At the MACE-MPA-0 (machine-learned potential) level, EuMnO2 (europium manganese oxide) [R-3m, rhombohedral] (under biaxial strain of +1% in the (0001) plane) (remark: not the ground state) shows a strain energy per atom of 1.599 meV/atom and a mean biaxial stress (tension positive) of 1.804 GPa.

According to GFN1-xTB (tight binding), SnSiGe2 [Pm, monoclinic] (under biaxial strain of -0.75% in the (100) plane) has a strain energy per atom of 1.077 meV/atom and a mean biaxial stress (tension positive) of -0.835 GPa.

At the rigid-ion Morse (force field) level, Ba2TiSnO6 (barium titanium tin oxide) [P4/mmm, tetragonal] (+3% strain applied along the [110] axis) shows a strain energy per atom of 8.373 meV/atom and a uniaxial stress σ (positive in tension) of 6.547 GPa.

At the PET-OMAD-S+D3(BJ) (machine-learned potential) level, rock salt KF (-2% strain applied along the [001] axis) shows a strain energy per atom of 1.905 meV/atom and a uniaxial stress σ (positive in tension) of -1.784 GPa.

At the r2SCAN level, the Mn-Co-Pt compound Mn3Co3Pt2 [P4mm, tetragonal] (under biaxial strain of +2% in the (001) plane) (remark: not the ground state; doubtful) shows a strain energy per atom of 3.478 meV/atom.

At the PET-OMat-S (machine-learned potential) level, the Fe-Co-Pd-Ni compound Fe2Co2Pd3Ni [P2/m, monoclinic] (under biaxial strain of -1.6% in the (001) plane) shows a strain energy per atom of 5.949 meV/atom and a mean biaxial stress (tension positive) of -2.377 GPa.

At the SevenNet-0 (machine-learned potential) level, HfNbTi2O8 [Pmmm] (+2% biaxial strain in the (001) plane, other dimensions held) shows a strain energy per atom of 14.47 meV/atom and a mean biaxial stress (tension positive) of 9.559 GPa.

According to PET-MAD-S 1.6 (machine-learned potential), TiNbAlC [P-6m2] (+2% uniaxial strain along [0001]) has a strain energy per atom of 3.571 meV/atom and a uniaxial stress σ (positive in tension) of 4.213 GPa.

At the PBE level, GeSe2 [I-42d] (+3% uniaxial strain along [001]) shows a strain energy per atom of 1.199 meV/atom and a uniaxial stress σ (positive in tension) of 0.417 GPa.

According to PBE, Cs3RbPt2Cl12 (cesium rubidium platinum chloride) [P-4m2, tetragonal] (applied [001]–[100] shear of +2.25%) has a strain energy per atom of 0.276 meV/atom and a shear component of the stress tensor of 0.122 GPa.

According to PBEsol, In2GaAlSb4 [P-4m2] (+2.4% biaxial strain in the (001) plane, other dimensions held) (remark: doubtful) has a strain energy per atom of 10.65 meV/atom.

At the PBE level, zinc blende ZnS [F-43m, cubic] (under biaxial strain of +1% in the (111) plane) shows a strain energy per atom of 1.578 meV/atom and a mean biaxial stress (tension positive) of 1.412 GPa.

According to bond-order (force field), zinc blende ZnTe (under biaxial strain of +0.75% in the (001) plane) has a strain energy per atom of 0.625 meV/atom and a mean biaxial stress (tension positive) of 0.479 GPa.

According to PET-MAD-S 1.6+D3(BJ) (machine-learned potential), WS2 (tungsten sulfide) [P63/mmc, hexagonal] (under biaxial strain of -2.4% in the (0001) plane) has a strain energy per atom of 21.45 meV/atom and a mean biaxial stress (tension positive) of -8.089 GPa.

At the rigid-ion Morse (force field) level, Zn2SnO4 (zinc tin oxide) [Pbam, orthorhombic] (under biaxial strain of +0.5% in the (001) plane) shows a strain energy per atom of 0.525 meV/atom and a mean biaxial stress (tension positive) of 1.478 GPa.

At the LDA level, BN [Fmm2] (-2.4% biaxial strain in the (010) plane) shows a strain energy per atom of 37.77 meV/atom and a mean biaxial stress (tension positive) of -30.34 GPa.

According to PBE, Ga2AlAs2Sb [I-4m2] (+1% biaxial strain in the (001) plane, other dimensions held) has a strain energy per atom of 1.971 meV/atom and a mean biaxial stress (tension positive) of 1.272 GPa.

At the PBE level, an isolated sheet of GeSnI4 (under an in-plane biaxial strain of -0.75%) shows a strain energy per atom of 0.575 meV/atom and an average in-plane stress σ2D (+ tensile, − compressive) of -0.191 N/m.

At the PET-OMat-S (machine-learned potential) level, TaNbP2 [Cm] (+1.6% biaxial strain in the (010) plane, other dimensions held) shows a strain energy per atom of 10.91 meV/atom and a mean biaxial stress (tension positive) of 6.535 GPa.

According to PET-MAD-S 1.6 (machine-learned potential), BiNb2Ge2Sb [P4mm, tetragonal] (under biaxial strain of +1.6% in the (100) plane) has a strain energy per atom of 5.950 meV/atom and a mean biaxial stress (tension positive) of 2.892 GPa.

According to PBE, GeSi3 [R3m, rhombohedral] (under biaxial strain of +2% in the (0001) plane) has a strain energy per atom of 10.01 meV/atom and a mean biaxial stress (tension positive) of 3.659 GPa.

According to PBE+D3(BJ), 1T-SnS2 (under biaxial strain of -1.2% in the (0001) plane) has a strain energy per atom of 3.143 meV/atom and a mean biaxial stress (tension positive) of -1.849 GPa.

At the PET-OMat-S (machine-learned potential) level, La3Ru4Fe4B6 [Fmm2] (+4.5% shear strain between [010] and [100]) shows a strain energy per atom of 4.762 meV/atom and a shear component of the stress tensor of 2.580 GPa.

At the rigid-ion Morse (force field) level, cubic perovskite SrSnO3 (+2% strain applied along the [111] axis) shows a strain energy per atom of 3.684 meV/atom and a uniaxial stress σ (positive in tension) of 4.382 GPa.